First-principles data

Q: What does HSE06+D3(BJ) give for C16H6Cl2N4 (No. 14) (at p = 1 GPa)?
A: The lowest Γ-point phonon frequency excluding acoustic modes (imaginary reported as negative) is 19.99 cm^-1.

Q: What does PBEsol give for Ag2LaYS4 (I-4m2)?
A: The lowest Γ-point phonon frequency excluding acoustic modes (imaginary reported as negative) is -40.05 cm^-1.

Task: estimate the PET-OMat-S (machine-learned potential) result for Ca5Ga4Ge (No. 123) (remark: doubtful: it relaxed to a cell whose proportions differ from the given one's by over 8%).
Answer: lowest Γ-point phonon frequency excluding acoustic modes (imaginary reported as negative) 51.21 cm^-1

Task: estimate the SevenNet-0 (machine-learned potential) result for Ti3SiO (Pm-3m).
Answer: lowest Γ-point phonon frequency excluding acoustic modes (imaginary reported as negative) 126.9 cm^-1

Task: estimate the EAM (force field) result for Cu7Au (No. 187).
Answer: lowest Γ-point phonon frequency excluding acoustic modes (imaginary reported as negative) 62.09 cm^-1

Q: What does PBEsol give for KNaTa2O6 (Amm2) (+3% biaxial strain in the (001) plane)?
A: The lowest Γ-point phonon frequency excluding acoustic modes (imaginary reported as negative) is -201.5 cm^-1, the average high-frequency dielectric constant is 5.532 and the n_avg (long-wavelength limit, mean over directions) is 2.352.

Task: estimate the PET-MAD-S 1.6 (machine-learned potential) result for Ag2AlF5 (Immm).
Answer: lowest Γ-point phonon frequency excluding acoustic modes (imaginary reported as negative) 80.14 cm^-1

Q: What does SevenNet-l3i5 (machine-learned potential) give for NbWMo2Rh2 (No. 44)?
A: The lowest Γ-point phonon frequency excluding acoustic modes (imaginary reported as negative) is -69.57 cm^-1.

Q: What does r2SCAN+D3(BJ) give for C4H3BrN2 (No. 14)?
A: The lowest Γ-point phonon frequency excluding acoustic modes (imaginary reported as negative) is 22.92 cm^-1.

Task: estimate the PBEsol result for Fe2PtCoNi4 (P4/mmm).
Answer: lowest Γ-point phonon frequency excluding acoustic modes (imaginary reported as negative) 123.6 cm^-1

Task: estimate the HSE06 result for ZnZrPd2 (No. 194).
Answer: lowest Γ-point phonon frequency excluding acoustic modes (imaginary reported as negative) 67.91 cm^-1

Task: estimate the r2SCAN result for half-Heusler MgCuSb ((001) biaxial strain, ε = +1.5%).
Answer: lowest Γ-point phonon frequency excluding acoustic modes (imaginary reported as negative) 157.1 cm^-1